First-principles data

The point defect Te_Br in lithium bromide (LiBr) (#136) (1 out of 16) was studied in HSE06 (remark: doubtful: it includes the strain energy of another functional's geometry), where its substitution energy equals 3.06 eV.
Within HSE06, Rh substituting for Sr in cubic SrTiO3 (Pm-3m) (1 in 8) (remark: doubtful: the cell's symmetry or starting geometry may have kept it from a lower structure) is found to have a substitution energy of 8.37 eV.
Within r2SCAN, a vanadium atom occupying a silicon lattice site in B20 nickel monosilicide (1 out of 16) is found to have a substitution energy of -0.32 eV.
Within vdW-DF-cx, Cd substituting for Pd (10-fold site) in Pd3S (Cmcm) (1 in 24) (remark: doubtful: it includes the strain energy of another functional's geometry) is found to have a substitution energy of 0.29 eV.
Within PBEsol, the point defect Cd_In (12-fold site) in LaAuIn5 (#123) (1 out of 20) is found to have a substitution energy of 0.10 eV.
The point defect In_Sn in Au2Zn3Sn2 (#194) (1 out of 12) was studied in r²SCAN+SOC, where its substitution energy equals -0.54 eV.
The point defect As_Se (next to 1 Bi and 2 Sb) in Bi3Sb3Se2Te7 (#8) (1 out of 6) was studied in HSE06+D3(BJ), where its substitution energy equals 0.96 eV.
Within PBEsol, the point defect C_N (next to 1 B) in La2YNi2B2N3 (#139) (1 out of 15) is found to have a substitution energy of 2.69 eV.
The point defect Nb_Ti (site 1 of 2) in BaSr2Ti3O9 (#164) (1 out of 6) was studied in r2SCAN, where its substitution energy equals 1.24 eV.
The point defect Sn_Ti (site 1 of 2) in HfTi2Cr2N5 (#160) (1 out of 8) was studied in r2SCAN (remark: doubtful: it includes the strain energy of another functional's geometry), where its substitution energy equals 7.57 eV.
Within PBEsol, the point defect Ge_Ga (next to 1 In, 2 S and 1 Se) in a sheet of In3Ga3SSe5 (1 out of 9) (remark: doubtful) is found to have a substitution energy of 1.37 eV.
The point defect Nb_Hf (site 1 of 3) in Hf3Ti2Se9Te (#156) (1 out of 9) was studied in r²SCAN+D3(BJ), where its substitution energy equals 2.15 eV.
Co substituting for Cu in NiCu2Sn4 (R-3m) (1 in 8) was studied in LDA (remark: doubtful: it includes the strain energy of another functional's geometry), where its substitution energy equals -0.15 eV.
Within PBEsol, Sb substituting for Si (site 7 of 11) in Si11C3 (Cm) (1 in 33) is found to have a substitution energy of 1.31 eV.
Mg substituting for Ag in stannite Ag2CdGeSe4 (I-42m) (1 in 8) was studied in PBEsol, where its substitution energy equals -1.58 eV.
The point defect Nb_Sn (site 2 of 3) in HfSn3S8 (#6) (1 out of 6) was studied in r²SCAN+rVV10, where its substitution energy equals -1.95 eV.
The point defect S_C (site 2 of 4) in Zr6NbMoC8 (#12) (1 out of 24) was studied in PBEsol (remark: doubtful: the cell's symmetry or starting geometry may have kept it from a lower structure), where its substitution energy equals -1.14 eV.
Within HSE06, the point defect As_Se (next to 4 Zn) in MgZn2SSe2 (#44) (1 out of 10) (remark: doubtful: it includes the strain energy of another functional's geometry) is found to have a substitution energy of 2.54 eV.
Zn substituting for Al (site 2 of 3) in La2Ir3CuAl4 (C222) (1 in 12) was studied in r2SCAN, where its substitution energy equals 0.88 eV.
An Ag-on-Be substitution in BeHgS2 (I-42d, No. 122) (1-in-8 replacement) was studied in r2SCAN, where its substitution energy equals 3.20 eV.
The point defect Ga_Pt in fluorite-type platinum dialuminide (#225) (1 out of 16) was studied in r2SCAN (remark: doubtful), where its substitution energy equals 2.24 eV.
The point defect Ga_Al in In2AlN3 (#186) (1 out of 8) was studied in vdW-DF2, where its substitution energy equals 2.12 eV.
The point defect Te_I in Cd2P3I (#15) (1 out of 6) was studied in PET-MAD-S 1.6+D3(BJ) (machine-learned potential), where its substitution energy equals 0.93 eV.
Within optB86b-vdW, the point defect Bi_Te (next to 2 Cd and 2 Hg) in Cd4HgS3Te2 (#8) (1 out of 6) (remark: doubtful: it includes the strain energy of another functional's geometry) is found to have a substitution energy of 1.28 eV.
Si substituting for Ga in InGeGaTe3 (P3m1) (1 in 4) was studied in HSE06 (remark: doubtful: it includes the strain energy of another functional's geometry), where its substitution energy equals 0.94 eV.
Pt substituting for Zn (6-fold site) in Hf3Zn3N (Fd-3m) (1 in 12) was studied in r2SCAN, where its substitution energy equals -1.71 eV.
The point defect Hf_Zr (site 1 of 2) in ZrNiSi (#44) (1 out of 8) was studied in HSE06 (remark: doubtful: it includes the strain energy of another functional's geometry), where its substitution energy equals 0.17 eV.
Within r²SCAN+rVV10, In substituting for Sn in Pb3SnSe2Te2 (P4mm) (1 in 4) is found to have a substitution energy of 0.00 eV.
Li substituting for Cu (site 2 of 3) in TiCuAl (Amm2) (1 in 12) was studied in PET-OMat-S (machine-learned potential), where its substitution energy equals 0.85 eV.
Within rev-vdW-DF2, the point defect As_S in 2H-tin disulfide (1 out of 18) is found to have a substitution energy of 1.95 eV.
Within HSE06, In substituting for Au in ZrAu (P4/nmm) (1 in 16) (remark: doubtful: it includes the strain energy of another functional's geometry) is found to have a substitution energy of 0.76 eV.
Within MACE-MPA-0 (machine-learned potential), the point defect Ga_Zn in cubic antiperovskite Fe3ZnC (1 out of 8) is found to have a substitution energy of -0.35 eV.